First-principles data

We ran optB88-vdW//rev-vdW-DF2 on HI(ads) → H(ads) + I(ads) on Ru(0001) at 11.8 nm⁻² F precoverage (slab area 1.02 × 10⁻¹⁴ cm² per cell) (remark: the same calculation in rev-vdW-DF2 missed its lab check on clean surfaces' barriers; the clean surface's value is doubtful) and found that its TS energy shift, covered minus clean surface, gas-referenced is 0.81 eV.
We ran rev-vdW-DF2 on SiH2I2(ads) → SiHI2(ads) + H(ads) on Si-terminated NiSi2(111), PF3-precovered at 1.7 nm⁻² (slab area 1.15 × 10⁻¹⁴ cm² per cell) (remark: this method missed its lab check on clean surfaces' barriers; it binds differently on the clean surface) and found that its TS energy shift, covered minus clean surface, gas-referenced is -0.13 eV.
When SiH3Cl* → SiH2Cl* + H* on Si-terminated IrSi(011) (b < a < c) with 5.1 F nm⁻² preadsorbed (slab area 1.57 × 10⁻¹⁴ cm² per cell) is calculated with r²SCAN+rVV10//rev-vdW-DF2 (remark: the same calculation in rev-vdW-DF2 missed its lab check on clean surfaces' barriers; the clean surface's value is doubtful), the TS energy shift, covered minus clean surface, gas-referenced is -0.15 eV.
We ran RPBE//rev-vdW-DF2 on the surface step Co(CO)3(NO)(ads) → Co(CO)3(ads) + NO(ads) on Al/Co-terminated CoAl(110) with a preadsorbed H coverage of 4.4 nm⁻² (slab area 0.91 × 10⁻¹⁴ cm² per cell) (remark: the program warned about an electronic state; the clean surface's value is doubtful) and found that its TS energy shift, covered minus clean surface, gas-referenced is 0.58 eV.
When the reaction Rh(CH2CHCHCH2)(Cp)* + O* → Rh(Cp)* + CH2CHCHCH2O* on Rh(211) precovered with 7.9 O per nm² (slab area 1.78 × 10⁻¹⁴ cm² per cell) is calculated with r²SCAN+rVV10//rev-vdW-DF2 (remark: the same calculation in rev-vdW-DF2 missed its lab check on clean surfaces' barriers; the layer rearranges into a higher form than its reference, and a lower one may exist; the clean surface's value is doubtful; the slab's lower magnetic state isn't used; the clean surface's cell may differ in width), the TS energy shift, covered minus clean surface, gas-referenced is 3.21 eV.
We ran RPBE//rev-vdW-DF2 on the reaction Mo(C6H6)2* → Mo(cyclo[CCHCHCHCHCH])(C6H6)* + H* on Mo(321) precovered with 10.8 O per nm² (slab area 1.67 × 10⁻¹⁴ cm² per cell) (remark: the clean surface was searched harder than the layer; it binds differently on the clean surface) and found that its TS energy shift, covered minus clean surface, gas-referenced is 2.78 eV.
We ran RPBE//rev-vdW-DF2 on the reaction HCl* → Cl* + H* on Al-terminated RuAl(100) precovered with 5.6 Cl per nm² (slab area 1.07 × 10⁻¹⁴ cm² per cell) (remark: the search may have missed a lower arrangement of the layer; it binds differently on the clean surface; the clean surface's value is doubtful) and found that its TS energy shift, covered minus clean surface, gas-referenced is 0.13 eV.
When the H2* + Cl* → HCl* + H* step on Al/Sc-terminated Al3Sc(111) bearing a Cl precoverage of 8.6 atoms per nm² (slab area 1.16 × 10⁻¹⁴ cm² per cell) is calculated with optB88-vdW//rev-vdW-DF2 (remark: the same calculation in rev-vdW-DF2 missed its lab check on clean surfaces' barriers; it binds differently on the clean surface), the TS energy shift, covered minus clean surface, gas-referenced is 0.69 eV.
When the reaction HCHO* → CH2* + O* on Ir(111) precovered with 3.1 acac per nm² (1.61 nm² cell, acac: acetylacetonate) is calculated with RPBE//rev-vdW-DF2 (remark: the layer has a lower arrangement that the search missed; the barrier may be too high, as the path starts above the reactants' lowest state; the search may have missed a lower arrangement of the layer; the clean surface's cell may differ in width), the TS energy shift, covered minus clean surface, gas-referenced is 1.41 eV.
When Cl transfer to the surface (SiHCl3* → SiHCl2* + Cl*) on the Si-terminated (112) slab of tetragonal WSi2 with a preadsorbed F layer of 14.5 atoms nm⁻² (slab area 1.24 × 10⁻¹⁴ cm² per cell) is calculated with rev-vdW-DF2 (remark: this method missed its lab check on clean surfaces' barriers; the layer has a lower arrangement that the search missed; the surface itself rearranges; counts from the reactant's rearranged layer; the top may be too high, as its layer is in a higher form than the reactant's; may include a further rebuilding of the surface; only an estimate, as no saddle converged; it binds differently on the clean surface), the TS energy shift, covered minus clean surface, gas-referenced is 1.78 eV.
When the reaction Si2H6* → SiH3SiH2* + H* on Si-terminated tetragonal MoSi2(112) precovered with 1.8 C6H6 per nm² (slab area 1.65 × 10⁻¹⁴ cm² per cell) is calculated with rev-vdW-DF2 (remark: this method missed its lab check on clean surfaces' barriers; DFT didn't follow the whole path; the clean surface's cell may differ in width; it binds differently on the clean surface), the TS energy shift, covered minus clean surface, gas-referenced is -0.17 eV.
We ran r²SCAN+rVV10//rev-vdW-DF2 on the reaction TaBr5* → TaBr4* + Br* on Al-terminated Al3Ta(110) precovered with 5.0 C2H5 per nm² (1.4 nm² cell) (remark: the same calculation in rev-vdW-DF2 missed its lab check on clean surfaces' barriers; the layer rearranges into a higher form than its reference, and a lower one may exist; it binds differently on the clean surface) and found that its TS energy shift, covered minus clean surface, gas-referenced is 2.44 eV.
When H transfer to the surface (SiH2Cl2* → SiHCl2* + H*) on the Si-terminated Mo3Si(110) slab with a preadsorbed Cl layer of 8.9 atoms nm⁻² (slab area 1.35 × 10⁻¹⁴ cm² per cell) is calculated with RPBE//rev-vdW-DF2 (remark: the barrier may be too low, as DFT didn't follow the whole path; it binds differently on the clean surface), the TS energy shift, covered minus clean surface, gas-referenced is 3.77 eV.
We ran optB88-vdW//rev-vdW-DF2 on the reaction Ni(CH2CHCH2)(Cp)* → Ni(cyclo[CCHCHCHCH])(CH2CHCH2)* + H* on Ni-terminated δ-Ni2Si(100) (axes b < a < c) precovered with 1.9 CH2CHCH2 per nm² (slab area 1.05 × 10⁻¹⁴ cm² per cell) (remark: the same calculation in rev-vdW-DF2 missed its lab check on clean surfaces' barriers; the barrier may be too high, as the path starts above the reactants' lowest state; it binds differently on the clean surface) and found that its TS energy shift, covered minus clean surface, gas-referenced is 0.89 eV.
We ran optB88-vdW//rev-vdW-DF2 on the reaction SiF4* → SiF3* + F* on Ru/Si-terminated CsCl-type RuSi(110) precovered with 3.1 Cl per nm² (0.97 nm² cell) (remark: the same calculation in rev-vdW-DF2 missed its lab check on clean surfaces' barriers; DFT didn't follow the whole path; it binds differently on the clean surface) and found that its TS energy shift, covered minus clean surface, gas-referenced is -0.09 eV.
When the reaction Pt(CH3)3(Cp)* → Pt(cyclo[CCHCHCHCH])(CH3)3* + H* on Si-terminated PtSi(011) (axes b < a < c) precovered with 2.5 H per nm² (slab area 1.58 × 10⁻¹⁴ cm² per cell) is calculated with RPBE//rev-vdW-DF2, the TS energy shift, covered minus clean surface, gas-referenced is -0.01 eV.
We ran RPBE//rev-vdW-DF2 on SiH4* → SiH3* + H*, Co/Si-terminated CoSi(100), 1.3 iPr-amd nm⁻² precoverage (1.56 nm² cell, iPr-amd: N,N'-diisopropylacetamidinate) (remark: the saddle has no imaginary mode on a rigid slab; the saddle is mainly another motion than the bond's breaking; the clean surface's value is doubtful; the clean surface's cell may differ in width) and found that its TS energy shift, covered minus clean surface, gas-referenced is 0.16 eV.
When SiH2Cl2(ads) → SiH2Cl(ads) + Cl(ads) on Si-terminated NbSi2(10-12), N(CH3)2-precovered at 3.9 nm⁻² (slab area 1.53 × 10⁻¹⁴ cm² per cell) is calculated with r²SCAN+rVV10//rev-vdW-DF2 (remark: the same calculation in rev-vdW-DF2 missed its lab check on clean surfaces' barriers; the barrier may be far too high, as the path may not begin at the reactant's lowest pose; the layer rearranges into a higher form than its reference, and a lower one may exist; getting through the layer probably has a higher barrier; the saddle is mainly another motion than the bond's breaking; it binds differently on the clean surface; further bonds break past the saddle), the TS energy shift, covered minus clean surface, gas-referenced is 0.77 eV.
When the reaction Si2H6* + Br* → SiH3SiH2* + HBr* on Si-terminated TaSi2(10-12) precovered with 7.9 Br per nm² (1.53 nm² cell) is calculated with RPBE//rev-vdW-DF2 (remark: the layer has a lower arrangement that the search missed; the barrier may be too high, as the path starts above the reactants' lowest state; the surface itself rearranges; the layer rearranges into a higher form than its reference, and a lower one may exist; may include a further rebuilding of the surface; the clean surface was searched harder than the layer; it binds differently on the clean surface), the TS energy shift, covered minus clean surface, gas-referenced is 3.52 eV.
We ran RPBE//rev-vdW-DF2 on the reaction Ni(CH2CHCH2)(Cp)* → Ni(cyclo[CCHCHCHCH])(CH2CHCH2)* + H* on Al/Ni-terminated NiAl(110) precovered with 22.4 Ni per nm² (slab area 0.94 × 10⁻¹⁴ cm² per cell) (remark: the barrier may be too high, as the path starts above the reactants' lowest state; only an estimate, as no saddle converged; it binds differently on the clean surface) and found that its TS energy shift, covered minus clean surface, gas-referenced is -1.70 eV.
We ran rev-vdW-DF2 on the reaction Al(CH3)* → Al* + CH3* on Al/Rh-terminated RhAl(110) precovered with 15.8 Al per nm² (1.01 nm² cell) (remark: this method missed its lab check on clean surfaces' barriers) and found that its TS energy shift, covered minus clean surface, gas-referenced is 0.67 eV.